[r2SCAN+U] LiMn2P3O10 (space group P21/m): largest spin moment within a sphere = 4.25 μB, mean spin splitting in the top 1 eV of filled states = 0.005 eV, mean spin splitting in the bottom 1 eV of empty states = 0.005 eV, best other order less best altermagnet = 0.0 meV per magnetic atom
[DFT-r2SCAN] Mo3CrRh4 (space group I4/mmm): largest spin moment within a sphere = 2.29 μB
[DFT-r2SCAN] V5CAs3 (space group P63/mcm): largest spin moment within a sphere = 0.93 μB, best other order less best altermagnet = -9.6 meV per magnetic atom
[r2SCAN+U] In3V2F9 (space group R-3c): largest spin moment within a sphere = 1.50 μB, mean spin splitting in the top 1 eV of filled states = 0.005 eV, mean spin splitting in the bottom 1 eV of empty states = 0.00 eV, best other order less best altermagnet = 0.0 meV per magnetic atom
[DFT-r2SCAN] TiMn2Pd8 (space group C2/m): largest spin moment within a sphere = 4.12 μB
[r2SCAN+U] SrCaFe(PO4)2 (space group P-1): largest spin moment within a sphere = 3.38 μB
[DFT-r2SCAN] Ca3Fe4Ge4 (space group I-43m): largest spin moment within a sphere = 2.65 μB, best other order less best altermagnet = -70 meV per magnetic atom
[r2SCAN+rVV10] Tc2Cl8F (space group C2/m): largest spin moment within a sphere = 1.43 μB